DFT results

Within hybrid DFT (HSE06), neutral rubidium on the cesium site (Rb_{Cs}) in ordered Cs0.5Rb0.5H (space group R-3m) (28-atom cell) is found to have a calculated largest energy gap near the Fermi level of 3.521 eV and a calculated energy gap between occupied and unoccupied states of 3.521 eV.